Q: What does DFT (LDA) give for TiVRu2 (Fm-3m, No. 225)?
A: The E_mix (ref. VRu and TiRu, both Pm-3m) is 14.54 meV/atom.